Compound & Symmetry & Case & Theory & Remark & ΔE$_{sub}$ [eV] \\
\hline
AgO$_2$Rb & Pmmm, no. 47 & F$_{O}$, 1 of 16 replaced & HSE06 hybrid DFT & - & -1.7 \\
OPdSc$_3$ & Cmcm, no. 63 & S$_{O}$, 1 of 6 replaced & HSE06 hybrid DFT & - & 2.6 \\
MoTa$_7$ & P4/mmm, no. 123 & Hf$_{Mo}$, 1 of 4 replaced & DFT (PBEsol) & - & 0.6 \\
inverse spinel nickel gallate & Imma, no. 74 & N$_{O}$ (next to 3 Ga and 1 Ni), 1 of 16 replaced & r2SCAN meta-GGA & not the ground state & 3.9 \\
AlBNP & Pmc21 & C substituting for N, 1 in 8 & DFT-LDA & doubtful: it includes the strain energy of another functional's geometry & 3.2 \\
AgCd$_2$InS$_4$ & I-42m, no. 121 & Pb$_{In}$, 1 of 5 replaced & HSE06 hybrid DFT & doubtful: it includes the strain energy of another functional's geometry & 1.8 \\
CoFe$_5$Pt$_4$ & Pmmm, no. 47 & Pd$_{Co}$, 1 of 4 replaced & r²SCAN+rVV10 & doubtful: it includes the strain energy of another functional's geometry & -0.3 \\
BaB2SnO6 & R-3 & V substituting for Sn, 1 in 4 & r2SCAN meta-GGA & - & -1.8 \\
monocalcium aluminate & P2$_1$/m, no. 11 & Hf$_{Al}$ (site 2 of 2), 1 of 8 replaced & DFT (PBEsol) & - & 2.8 \\
ScSnTe & P4/nmm, no. 129 & Ti$_{Sc}$, 1 of 8 replaced & PET-OMat-S (machine-learned potential) & - & 1.2 \\
AgZn$_2$Zr & P4/mmm, no. 123 & Na$_{Zr}$, 1 of 8 replaced & HSE06 hybrid DFT & doubtful: it includes the strain energy of another functional's geometry & 1.5 \\
6H-barium ruthenate & - & K$_{Ba}$ (site 1 of 2), 1 of 6 replaced & DFT (PBEsol) & - & 2.8 \\
Ag$_7$Sn & Fm-3m, no. 225 & Pb$_{Sn}$, 1 of 4 replaced & HSE06 hybrid DFT & - & 0.4 \\
As$_3$Ga$_2$In$_2$Sb & Pmm2, no. 25 & Ge$_{Ga}$ (next to 4 As), 1 of 8 replaced & DFT-LDA & doubtful: the k-mesh, or the interpolation on it, may be too coarse & 0.9 \\
Co$_2$CuGe$_2$ & P2/c, no. 13 & Al$_{Co}$ (11-fold site), 1 of 12 replaced & DFT (PBEsol) & doubtful: it relaxed to a cell whose proportions differ from the given one's by over 8% & 0.6 \\
B2 AuSc & - & Cd$_{Sc}$, 1 of 16 replaced & r²SCAN+SOC & doubtful: it includes the strain energy of another functional's geometry & 0.8 \\